DFT results

compound  system  functional  remark  result
Si(110) bearing one H per top Si atom, following adsorption of 3.2 H per nm²  reaction 1/2 H2(g) → H(surface), 1.25 nm² cell  RPBE//r²SCAN+rVV10  r2SCAN+rVV10 missed its lab check on metals; a rebuilt layer, which a real surface needn't reach  mean reaction energy (from zero up to this coverage) 0.17 eV; mean reaction energy (from 1.6 per nm² up to this coverage) 0.07 eV
fluorinated bixbyite In2O3(111), with 3.4 F per nm²  reaction In(NMe2)* + F* + HNMe2(g) → In(NMe2)2* + HF(g) at a top In atom (originally bonded to 3 O and 3 F), 1.78 nm² cell  HSE06-D3(BJ)//r²SCAN+rVV10  not checked against measurements; a state may be metastable  reaction energy of the ligand's uptake 1.02 eV
gas-phase reaction Ir(EtCp)(chd) → Ir(chd) + EtCp  chd: 1,3-cyclohexadiene  CCSD(T)//PBE0-D3(BJ)  not checked against measurements  reaction enthalpy at 298 K 528.0 kJ/mol
the aqueous cleavage of the Si-C bond of Si(OH)3-CH2SiH3 (a cluster model of SiC or SiCO) by two HF  3 further explicit waters, etchant at 1 mol/L, its parts already together, a second alternative to the lowest path found, direct path with no adduct  ωB97M-V/SMD//B3LYP-D4  this method missed its lab check  Gibbs energy barrier at 25 °C (largest rise from the reactants or any minimum reached first) 168.9 kJ/mol
non-crystalline In–Ga–Zn oxide with [In]:[Ga]:[Zn] = 2:1:3  In atom (bonded to 5 O; 2.99 Å from the defect) at an O vacancy (charge +2; the missing O was bonded to 2 In and 2 Zn; nearest metals Zn at 2.5 Å, Zn at 2.5 Å, In at 2.5 Å, In at 3.0 Å and Zn at 3.1 Å)  r²SCAN  not checked against measurements; a learned potential made the glass; without the cell's charged background, about 0.2 eV higher per unit of positive charge; with the core hole its sign may differ  initial-state In 1s binding-energy shift (relative to its element's mean in the defect-free film) 0.17 eV; initial-state In 1s binding-energy shift (relative to the same atom without the defect) 0.24 eV
Si–C bond cleavage in Si(NH2)3-CH2SiH3 (a cluster model of SiCN) by F⁻ in aqueous solution  3 further explicit waters, etchant at 1 mol/L, associative path  ωB97M-V/C-PCM//B3LYP-D4  this method missed its lab check  Gibbs energy of the reactant complex relative to the separated reactants (25 °C) 35.8 kJ/mol; Gibbs energy of the first transition state relative to the separated reactants (Si-F forms, 25 °C) 74.6 kJ/mol; Gibbs energy of the intermediate relative to the separated reactants (adduct, 25 °C) 60.6 kJ/mol; Gibbs energy of the second transition state relative to the separated reactants (Si-C breaks and H transfer, 25 °C) 147.6 kJ/mol; Gibbs energy of the product complex relative to the separated reactants (25 °C) -37.4 kJ/mol
a-InGaZnO4 (low density, 5.53 g/cc)  O atom (bonded to 3 In and 1 Ga; 3.33 Å from the defect) at an O vacancy (charge 0; the missing O was bonded to 3 In; nearest metals In at 1.8 Å, In at 2.3 Å, In at 2.3 Å, Ga at 3.6 Å and Zn at 3.6 Å)  r²SCAN  such values missed their lab check; a learned potential made the glass  quadrupole coupling C_Q of ¹⁷O -3.15 MHz; field-gradient asymmetry η 0.34
amorphous In-Ga-Zn oxide (In:Ga:Zn = 2:1:2)  O atom (bonded to 3 In; 2.98 Å from the defect) at interstitial H (charge -1; as H on metal; nearest metals Zn at 1.8 Å, In at 1.8 Å, Zn at 3.0 Å, Ga at 3.0 Å and In at 3.0 Å)  r²SCAN  such values missed their lab check; a learned potential made the glass; usually not the lowest form at this charge; includes a lasting rearrangement of the glass  quadrupole coupling C_Q of ¹⁷O 4.63 MHz; field-gradient asymmetry η 0.37
aqueous conversion of [VO(C2O4)(OH)(H2O)2] (distorted octahedral, singlet, ligand bound by 2 carboxyl O) to [VO2(C2HO4)(H2O)2] (octahedral, singlet, ligand bound by 2 carboxyl O, protonated at carboxyl O)  balanced by liquid water; ligand, in any protonation state: oxalate  r²SCAN-D4/SMD//B3LYP-D4 with no outer waters  not checked against measurements  standard Gibbs energy change at 25 °C 22.3 kJ/mol
surface dissociation step CH3CH(CH2)CH3* + * → CH3C(CH2)CH3* + H* on Al/Ni-terminated NiAl(110)  -  rev-vdW-DF2  -  C-H distance in the transition state (breaking bond) 1.66 Å; magnitude of the transition state's imaginary frequency (rigid slab) 470 cm-1; net Bader charge on the adsorbate in the transition state -0.48 e; zero-point correction to the forward barrier -0.15 eV
nitrogen transfer from adsorbed CH3C(CH)(CH3)N to the Si-terminated (10-11) surface of hexagonal MoSi2 to form adsorbed CH3C(CH)CH3  -  rev-vdW-DF2  -  C-N distance in the transition state (breaking bond) 2.21 Å; magnitude of the transition state's imaginary frequency (rigid slab) 214 cm-1; net Bader charge on the adsorbate in the transition state -2.52 e; zero-point correction to the forward barrier -0.08 eV
the reaction CH2C* → CHC* + H* on Si-terminated C49-TiSi2(021) (axes a < c < b)  -  r²SCAN+rVV10//rev-vdW-DF2  the same calculation in rev-vdW-DF2 missed its lab check  activation barrier from the adsorbed reactant 0.88 eV
TiN(001)–amorphous Al2O3–TiN(001) junction with O added at an areal density of 5.2 nm⁻²  O atom (bonded to 3 Al at 1.78 to 1.82 Å; 2.7 Å from the defect's centre; 3.8 Å into the amorphous Al2O3 from the electrode's outer plane) at an O vacancy (3.9 Å into the amorphous Al2O3 from the electrode's outer plane) in a stack  LAK ΔSCF on r²SCAN geometries  atoms' shifts narrowly missed their lab check; one small model of the interface; the stack has a lower, rebuilt form  core-level O 1s binding-energy shift (relative to the same atom without the defect) 0.79 eV
NiCl2(10-14)  reaction Ni* + 2 Cl* + CNCH3(g) → Ni vacancy + NiCl2(CNCH3)(g) at a top Ni atom (originally bonded to 5 Cl), 1.44 nm² cell  r²SCAN+rVV10  not checked against measurements; another spin state is close in energy  overall reaction energy per atom removed 2.02 eV
bare Cu(111)  ordered monolayer of the carboxylic acid C12H22O2 (R-COOH → RCOO* + ½ H2, R = undec-10-enyl)  BEEF-vdW on rev-vdW-DF2 geometries  not checked against measurements; a small difference, which magnifies errors  reaction energy per added molecule (on going from 3.64 to 4.55 per nm², negative if favourable) -1.0 eV; reaction energy per added molecule (on going from 4.55 to 5.21 per nm², negative if favourable) -0.1 eV
zinc blende ZnTe  interstitial tantalum  r²SCAN+rVV10 with HSE06 band edges  a lower state may be missing; spin-orbit coupling matters here, and is left out; less sure for a partly filled d or f shell; a charge may not be stable  transition level above valence band (0/-1) 2.24 eV; transition level below conduction band (0/-1) 0.08 eV